Computed values

compound	space group	functional	energy at which direct absorption first reaches 1 per micrometre [eV]	theoretical absorption threshold measured from the band-gap energy [eV]	energy at which direct absorption first reaches 10 per micrometre [eV]	direct optical absorption coefficient α at λ = 589 nm [per μm]	ideal PCE at 0.5 μm absorber thickness (direct transitions only) [%]
monoclinic C₃H₁₂BiCl₃N₆S₃	Cc	r²SCAN+rVV10 shifted to the HSE06 gap	4.08	0.05	4.16	0.00	0.0
Sr4O3F2	C2/m	r²SCAN shifted to the HSE06 gap	4.88	0.08	5.69	0.00	0.0